Simulation summary

Ba₂FeO₃Br [#129] by r2SCAN+U+rVV10 -> gap slope with pressure 2.2 meV/GPa, calculated gap slope with log volume -0.11 eV, calculated least direct gap slope with log volume -0.11 eV, log moment slope with log volume 0.04, hydrostatic bulk modulus 51.4 GPa
Sr₄Pt₃Ag [#25] by r²SCAN -> bulk modulus 50 GPa
La3Au4Al4 [Immm] by r²SCAN -> interband ε2 (0.5 eV) 59, interband ε2 (0.75 eV) 44, interband ε2 (1 eV) 36, interband ε2 (1.25 eV) 22, interband ε2 (1.5 eV) 17, interband ε2 (2 eV) 12
CaMo(BO₃)₂ [#15] by r2SCAN+U -> field gradient Vzz (Ca) 1.69 ×10²¹ V/m², field gradient's asymmetry (Ca) 0.11, quadrupole coupling size (Ca) 1.66 MHz, highest NQR line (Ca) 0.356 MHz, field gradient Vzz (Mo) -13.7 ×10²¹ V/m², field gradient's asymmetry (Mo) 0.91
HgZnSe₂ [#31] by r2SCAN + SOC -> valence split off energy 0.29 eV, valence spin splitting 0.00 meV, valence spin splitting coefficient α 0.36 eV Å, conduction spin splitting 0.00 meV, conduction spin splitting coefficient α 0.32 eV Å
YScMg [P4/nmm] by r²SCAN -> states at the Fermi level 0.67 per eV per atom
CsV₃[BP₂O₈(OH)₂]₂·2H₂O [#12] by r2SCAN+U -> formation energy -2.18 eV/atom
TaW [#11] by r²SCAN -> unscreened plasma energy of free electrons 7.36 eV, least unscreened plasma energy over polarisations 7.12 eV, plasmonic quality −ε1/ε2 at 633 nm 0.09, sunlight absorbed by an opaque piece 36 %, daylight through a 10 nm film 21 %, mean interband ε2 from 800 to 2500 nm 24
Mg₆AgZn [#139] by r²SCAN -> reflectance (450 nm) 89 %, reflectance (550 nm) 88 %, reflectance (633 nm) 86 %, reflectance (650 nm) 86 %
Hf₃TiCu₂ [#99] by r²SCAN -> nearest neighbours (Ti–Cu) 2.66 Å, nearest neighbours (Hf–Cu) 2.82 Å
K₃SbSe₃S [#161] by r2SCAN+rVV10 -> mean Bader basin volume (K) 21.9 Å³, mean Bader basin volume (Sb) 21.1 Å³, mean Bader basin volume (Se) 40.6 Å³, mean Bader basin volume (S) 36.9 Å³
NaPt5Ge2 [Immm] by r²SCAN -> formation energy -0.45 eV/atom
Ti₆FeRh [#139] by r²SCAN -> states at the Fermi level per eV per atom of its element (Ti 3d) 1.17, states at the Fermi level per eV per atom of its element (Fe 3d) 0.58, states at the Fermi level per eV per atom of its element (Rh 4d) 0.29
Tl₂Pb₃ZrSe₆ [#12] by r2SCAN+rVV10 -> electrons per atom (filled shells, Zr 4d) 2.6, electrons per atom (filled shells, Se 4p) 4.6, band centre from the valence band top (filled shells, Se 4p) -2.68 eV
Cu₃Ag [#47] by r²SCAN -> interband ε2 (0.5 eV) 29, interband ε2 (0.75 eV) 8.3, interband ε2 (1 eV) 3.2, interband ε2 (1.25 eV) 1.6, interband ε2 (1.5 eV) 0.97, interband ε2 (2 eV) 5.8
Dy₂Pd₂Pb [#127] by r²SCAN -> reflectance (450 nm) 52 %, reflectance (550 nm) 49 %, reflectance (633 nm) 51 %, reflectance (650 nm) 51 %
NaAg₂Br₂Cl [#36] by r2SCAN+rVV10 -> distance to the next valence band 0.00 eV
Rh₂SbO₆ [#136] by r²SCAN -> bulk modulus 243 GPa
MgHf4InN2 [P-6m2] by r²SCAN -> volume 17.0 Å³/atom
C₁₀H₂₀Br₂GeS₄ [#13] by r2SCAN+rVV10 -> elastic constant (C46) 2.7 GPa
K₂Fe₂O(BO₃)₂ [#150] by r2SCAN+U -> electrons per atom (filled shells, K 3p) 6.0, band centre from the valence band top (filled shells, K 3p) -11.61 eV, electrons per atom (filled shells, Fe 3d) 5.7, band centre from the valence band top (filled shells, Fe 3d) -4.89 eV, electrons per atom (filled shells, B 2p) 1.0, band centre from the valence band top (filled shells, B 2p) -4.28 eV
NaBa₃Eu₃Si₆O₂₀ [#40] by r2SCAN shifted to the HSE06 gap -> refractive index at long wavelengths 1.65, electronic permittivity 2.71, refractive index at 589 nm 1.67, birefringence at long wavelengths 0.006, birefringence at 589 nm 0.006, Abbe number 44
Sn₃(AsO₄)F₃ [#146] by r²SCAN -> bulk modulus 15 GPa
GaPO₂S₂ [#5] by r2SCAN shifted to the HSE06 gap -> onset of direct absorption at 1 per μm 4.88 eV, calculated onset above band gap 0.65 eV, onset of direct absorption at 10 per μm 5.16 eV, direct absorption at 589 nm 0.00 per μm, efficiency of an ideal solar cell 0.5 μm thick by direct absorption 0.0 %